bare Cu(111) slab, surface Cu atom (bonded to 9 Cu, and to C of the adsorbate; 0.1 Å above the adsorbate-free surface's top heavy atom; one of 6 alike) beside the adsorbed product of the step AlMe2* → AlMe* + Me* (earlier: AlMe3 monomer dissociates at its bond to Me), areal coverage of 1.14 per square nanometer / r2SCAN+rVV10 (remark: the product may have lower forms) / Cu-Cu bond length (min) 2.50 Å / d$_{max}$(Cu–Cu) 2.56 Å / Cu(surface)-C(adsorbate) bond distance 2.21 Å